Computed values

- Sr2BiF2 in I4/mmm: SevenNet-0 (machine-learned potential) elastic modulus C44 19.50 GPa, Hill-averaged Poisson ratio 0.317, speed of sound (longitudinal, polycrystalline) 3.313 km s⁻¹, polycrystalline transverse sound velocity 1.716 km s⁻¹, ΘD (elastic) 197.2 K
- As₂MgO₆ in P3̄1m: PET-OMAD-S (machine-learned potential) elastic modulus C44 58.85 GPa, Hill-averaged Poisson ratio 0.254, speed of sound (longitudinal, polycrystalline) 7.127 km s⁻¹, polycrystalline transverse sound velocity 4.093 km s⁻¹, ΘD (elastic) 622.8 K
- Ba2AgO4 in I4/mmm: PBEsol elastic modulus C44 38.38 GPa, Hill-averaged Poisson ratio 0.301, speed of sound (longitudinal, polycrystalline) 4.983 km s⁻¹, polycrystalline transverse sound velocity 2.657 km s⁻¹, ΘD (elastic) 352.9 K
- CaNi₂PdZn₂ in P3̄m1: MACE-MPA-0 (machine-learned potential) elastic modulus C44 31.92 GPa, Hill-averaged Poisson ratio 0.283, speed of sound (longitudinal, polycrystalline) 4.079 km s⁻¹, polycrystalline transverse sound velocity 2.243 km s⁻¹, ΘD (elastic) 292.1 K
- Cd₃HgMg₂Te₆ in P3m1: PET-OMat-S (machine-learned potential) elastic modulus C44 10.85 GPa, Hill-averaged Poisson ratio 0.338, speed of sound (longitudinal, polycrystalline) 3.132 km s⁻¹, polycrystalline transverse sound velocity 1.548 km s⁻¹, ΘD (elastic) 156.9 K
- F₂FeO₂Pb₂ in I4/mmm: HSE06 elastic modulus C44 26.14 GPa, largest atomic spin magnetic moment 3.596 μB, Hill-averaged Poisson ratio 0.347, speed of sound (longitudinal, polycrystalline) 4.198 km s⁻¹, polycrystalline transverse sound velocity 2.031 km s⁻¹, ΘD (elastic) 271.5 K
- Mg2La3In in P4/mmm: PBEsol elastic modulus C44 35.53 GPa, Drude plasma energy ħω_p averaged over directions 3.271 eV, bare in-plane plasma frequency ωp,ab 3.227 eV, Drude plasma frequency for light polarized along c 3.357 eV, product of resistivity and electron mean free path, averaged over directions 15.60 10⁻¹⁶ Ω m², (ρλ)_ab 15.05 10⁻¹⁶ Ω m²
- KNaSi₂Tl₂ in P4mm: PBEsol elastic modulus C44 7.77 GPa, Hill-averaged Poisson ratio 0.356, speed of sound (longitudinal, polycrystalline) 2.714 km s⁻¹, polycrystalline transverse sound velocity 1.283 km s⁻¹, ΘD (elastic) 142.4 K
- Ag₂CuPt in P4mm: MACE-MPA-0 (machine-learned potential) elastic modulus C44 56.84 GPa, Hill-averaged Poisson ratio 0.340, speed of sound (longitudinal, polycrystalline) 3.710 km s⁻¹, polycrystalline transverse sound velocity 1.825 km s⁻¹, ΘD (elastic) 242.9 K
- AgAu₂Sn₂ in P3̄m1: PET-OMAD-S (machine-learned potential) elastic modulus C44 9.39 GPa, Hill-averaged Poisson ratio 0.447, speed of sound (longitudinal, polycrystalline) 2.828 km s⁻¹, polycrystalline transverse sound velocity 0.878 km s⁻¹, ΘD (elastic) 106.6 K
- Li₂Ti in P6/mmm: MACE-MPA-0 (machine-learned potential) elastic modulus C44 7.72 GPa, Hill-averaged Poisson ratio 0.280, speed of sound (longitudinal, polycrystalline) 4.926 km s⁻¹, polycrystalline transverse sound velocity 2.721 km s⁻¹, ΘD (elastic) 349.9 K
- C₂NbV₂ in R3̄m: MACE-MPA-0 (machine-learned potential) elastic modulus C44 84.88 GPa, Hill-averaged Poisson ratio 0.289, speed of sound (longitudinal, polycrystalline) 7.630 km s⁻¹, polycrystalline transverse sound velocity 4.153 km s⁻¹, ΘD (elastic) 617.6 K
- C₈PbSi₇ in R3m: PET-OMat-S+D3(BJ) (machine-learned potential) elastic modulus C44 119.1 GPa, Hill-averaged Poisson ratio 0.192, speed of sound (longitudinal, polycrystalline) 9.187 km s⁻¹, polycrystalline transverse sound velocity 5.672 km s⁻¹, ΘD (elastic) 834.8 K
- Ag₂Ca₃Pd in P4/mmm: PET-MAD-S 1.6 (machine-learned potential) elastic modulus C44 20.89 GPa, Hill-averaged Poisson ratio 0.326, speed of sound (longitudinal, polycrystalline) 3.783 km s⁻¹, polycrystalline transverse sound velocity 1.921 km s⁻¹, ΘD (elastic) 223.1 K
- As₄BeSn₂Zn in I4̄: MACE-MPA-0 (machine-learned potential) elastic modulus C44 38.40 GPa, Hill-averaged Poisson ratio 0.301, speed of sound (longitudinal, polycrystalline) 4.414 km s⁻¹, polycrystalline transverse sound velocity 2.355 km s⁻¹, ΘD (elastic) 269.9 K
- CaMgSn in P6₃mc: PET-OMAD-S (machine-learned potential) elastic modulus C44 33.31 GPa, Hill-averaged Poisson ratio 0.196, speed of sound (longitudinal, polycrystalline) 4.477 km s⁻¹, polycrystalline transverse sound velocity 2.752 km s⁻¹, ΘD (elastic) 305.4 K
- As₄In₅P in I4̄: GFN1-xTB (tight binding) elastic modulus C44 21.32 GPa, Hill-averaged Poisson ratio 0.369, Vickers hardness predicted by an empirical model 2.394 GPa, speed of sound (longitudinal, polycrystalline) 3.760 km s⁻¹, polycrystalline transverse sound velocity 1.711 km s⁻¹, ΘD (elastic) 189.7 K
- SrSnN in P4/nmm: PET-OMAD-S (machine-learned potential) elastic modulus C44 40.50 GPa, Hill-averaged Poisson ratio 0.233, speed of sound (longitudinal, polycrystalline) 4.525 km s⁻¹, polycrystalline transverse sound velocity 2.670 km s⁻¹, ΘD (elastic) 321.6 K
- C₃Ge₇Si₄ in R3m: PET-MAD-S 1.6 (machine-learned potential) elastic modulus C44 54.93 GPa, Hill-averaged Poisson ratio 0.244, Vickers hardness predicted by an empirical model 9.366 GPa, speed of sound (longitudinal, polycrystalline) 6.357 km s⁻¹, polycrystalline transverse sound velocity 3.700 km s⁻¹, ΘD (elastic) 473.5 K
- Cd₃Hg₂S₃Se₂ in R3m: PET-OMat-S (machine-learned potential) elastic modulus C44 14.31 GPa, Hill-averaged Poisson ratio 0.345, speed of sound (longitudinal, polycrystalline) 3.450 km s⁻¹, polycrystalline transverse sound velocity 1.676 km s⁻¹, ΘD (elastic) 184.7 K
- Co₄Cr in I4/m: MEAM (force field) elastic modulus C44 75.54 GPa, Hill-averaged Poisson ratio 0.348, speed of sound (longitudinal, polycrystalline) 5.706 km s⁻¹, polycrystalline transverse sound velocity 2.752 km s⁻¹, ΘD (elastic) 412.6 K
- F₆IrLu in R3̄: PET-OMat-S (machine-learned potential) elastic modulus C44 25.49 GPa, Hill-averaged Poisson ratio 0.157, speed of sound (longitudinal, polycrystalline) 2.618 km s⁻¹, polycrystalline transverse sound velocity 1.670 km s⁻¹, ΘD (elastic) 215.7 K
- AgCaLaPd in F4̄3m: HSE06 elastic modulus C44 19.10 GPa, Hill-averaged Poisson ratio 0.334, speed of sound (longitudinal, polycrystalline) 3.538 km s⁻¹, polycrystalline transverse sound velocity 1.768 km s⁻¹, ΘD (elastic) 201.3 K
- SbScSr in P4/nmm: PET-OMAD-S (machine-learned potential) elastic modulus C44 27.17 GPa, Hill-averaged Poisson ratio 0.224, speed of sound (longitudinal, polycrystalline) 4.089 km s⁻¹, polycrystalline transverse sound velocity 2.439 km s⁻¹, ΘD (elastic) 261.8 K